DFT results

| formula | symmetry | system | functional | vacancy-induced change in total magnetic moment [μB] |
|---|---|---|---|---|
| MgTi5N6 | C2/m | neutral nitrogen monovacancy | DFT-r2SCAN | 0.00 |
| RbCuO | I4/mmm | neutral oxygen monovacancy | DFT-r2SCAN | 0.00 |
| LiNbO3-type ZnSnO3 | R3c | neutral O vacancy | DFT-r2SCAN | 0.00 |
| Ca2GaSnN | P21/m | neutral nitrogen monovacancy | r²SCAN+rVV10 | 0.00 |
| Ba3PdCd3 | Imm2 | neutral Cd vacancy | DFT-r2SCAN | 0.00 |
| FeCoPt2 | P4/mmm | neutral cobalt monovacancy | DFT-r2SCAN | -1.87 |
| Zn4Se3S | R3m | neutral selenium monovacancy | DFT-r2SCAN | 0.00 |
| MnGaF5 | C2/c | neutral gallium monovacancy | DFT-r2SCAN | 0.00 |
| AgPdO2 | Pmmm | neutral O vacancy | DFT-r2SCAN | 0.00 |
| monoclinic lanthanum tantalate | - | neutral oxygen monovacancy | DFT-r2SCAN | 0.00 |
| Ba3MoN4 | Pbca | neutral nitrogen monovacancy | DFT-r2SCAN | 1 |
| CuCrTeO6 | P42nm | neutral chromium monovacancy | r²SCAN+U | -6 |